Formula	Symmetry	Theory	Result
CaCu2S2	I41/amd	DFT-r2SCAN	average electron effective mass 0.34 m₀
CsTlNpBr6	P-31c	r2SCAN+U	magnetization 0.093 T